DFT results

At the CHGNet 0.3.0+D3(BJ) (machine-learned potential) level, zinc-blende AlAs in F-43m (-3% biaxial strain in the (001) plane) shows an elastic strain energy of 0.152 meV/atom and an average of the two in-plane principal stresses (tension taken as positive) of -0.430 GPa. At the PET-OMat-S (machine-learned potential) level, cobalt ferrite in Fd-3m ((001)-plane biaxial strain: -3%) shows an elastic strain energy of 12.35 meV/atom and an average of the two in-plane principal stresses (tension taken as positive) of -6.163 GPa. At the PET-OMat-S (machine-learned potential) level, Al3PAs2 in I-4m2 (-1.5% uniaxial strain along [100]) shows an elastic strain energy of 1.768 meV/atom and a uniaxial stress (+ tensile, − compressive) of -1.694 GPa. According to r²SCAN+D3(BJ), Sn₂S₃Se in Cm ((100)-plane biaxial strain: -0.75%) has an elastic strain energy of 1.313 meV/atom and an average of the two in-plane principal stresses (tension taken as positive) of -1.188 GPa. According to PET-OMat-S (machine-learned potential), Hf₂NbVO₈ in Cmm2 (uniaxial strain ε = -2% along [100]) has an elastic strain energy of 6.081 meV/atom and a uniaxial stress (+ tensile, − compressive) of -7.942 GPa. According to CHGNet 0.3.0 (machine-learned potential), double perovskite MgLa₂TiO₆ (uniaxial strain ε = -0.8% along [100]) has an elastic strain energy of 0.393 meV/atom and a uniaxial stress (+ tensile, − compressive) of -1.239 GPa. At the DFT (PBEsol) level, WMoSi4 in P2 (+1.5% biaxial strain in the (100) plane) shows an elastic strain energy of 9.353 meV/atom and an average of the two in-plane principal stresses (tension taken as positive) of 7.362 GPa. At the PW91 level, Ga₂AlPAs₂ in P3m1 (uniaxial strain ε = +1.2% along [0001]) shows an elastic strain energy of 1.305 meV/atom and a uniaxial stress (+ tensile, − compressive) of 1.544 GPa. According to MACE-MPA-0 (machine-learned potential), a sheet of TiSSe (+2.4% uniaxial strain in its plane, at right angles to a shortest lattice vector) has an elastic strain energy of 4.499 meV/atom and a uniaxial stress (tension positive) of 1.667 N/m. At the DFT (PBE) level, ZnHfO3 in R3c (+2% biaxial strain in the (11-20) plane) (remark: doubtful) shows an elastic strain energy of 7.425 meV/atom. At the PET-MAD-S 1.6 (machine-learned potential) level, Ti₃VC₂N₂ in R3m ((0001)-plane biaxial strain: -1.5%) shows an elastic strain energy of 6.530 meV/atom and an average of the two in-plane principal stresses (tension taken as positive) of -7.428 GPa. At the SCAN level, bcc iron (uniaxial strain ε = +2.25% along [110]) (remark: doubtful: it includes the strain energy of another functional's geometry) shows an elastic strain energy of -2.788 meV/atom. According to DFT (PBEsol), bismuth monotelluride in R-3m ((0001)-plane biaxial strain: +0.75%) (remark: doubtful) has an elastic strain energy of 0.794 meV/atom. According to DFT-LDA, CuAu-ordered GaAlAs₂ (+2% strain along the [001] axis, no transverse cell relaxation) has an elastic strain energy of 2.987 meV/atom and a uniaxial stress (+ tensile, − compressive) of 2.228 GPa. According to DFT (PBE), Si₃Ge₅ in P-43m ((001)-plane biaxial strain: +0.5%) has an elastic strain energy of 0.496 meV/atom and an average of the two in-plane principal stresses (tension taken as positive) of 0.702 GPa. According to SevenNet-l3i5 (machine-learned potential), orthorhombic platinum silicide in Pnma ((001)-plane biaxial strain: -2.4%) has an elastic strain energy of 8.619 meV/atom and an average of the two in-plane principal stresses (tension taken as positive) of -3.839 GPa. At the Stillinger-Weber (force field) level, wurtzite CdS in P63mc (+3% biaxial strain in the (0001) plane) shows an elastic strain energy of 18.36 meV/atom and an average of the two in-plane principal stresses (tension taken as positive) of 3.788 GPa. According to PET-OMat-S+D3(BJ) (machine-learned potential), GeSi7C8 in R3m (-3% uniaxial strain along [0001]) has an elastic strain energy of 16.20 meV/atom and a uniaxial stress (+ tensile, − compressive) of -16.46 GPa. According to DFT (PBEsol), SiO2 in Pna21 (+2.4% uniaxial strain along [010]) has an elastic strain energy of 0.804 meV/atom and a uniaxial stress (+ tensile, − compressive) of 1.070 GPa. According to PET-OMat-S (machine-learned potential), Al2AsSb in Cm (+1.6% biaxial strain in the (100) plane) has an elastic strain energy of 4.919 meV/atom and an average of the two in-plane principal stresses (tension taken as positive) of 1.827 GPa. At the DFT (PBE) level, LaCeBr₆ in P-6 (uniaxial strain ε = -1.5% along [0001]) (remark: doubtful) shows an elastic strain energy of 0.479 meV/atom. At the PET-OMAD-S+D3(BJ) (machine-learned potential) level, Hf₃ZrO₈ in C2/m ((001) in-plane biaxial strain of -3%, no out-of-plane cell relaxation) shows an elastic strain energy of 34.99 meV/atom and an average of the two in-plane principal stresses (tension taken as positive) of -14.74 GPa. According to PET-OMAD-S (machine-learned potential), Co₃ZnSi₅ in P3m1 ((0001)-plane biaxial strain: +1.2%) has an elastic strain energy of 3.283 meV/atom and an average of the two in-plane principal stresses (tension taken as positive) of 3.317 GPa. According to PET-MAD-S 1.6 (machine-learned potential), InAlSb₂ in P-4m2 (uniaxial strain ε = -1% along [100]) has an elastic strain energy of 0.627 meV/atom and a uniaxial stress (+ tensile, − compressive) of -0.621 GPa.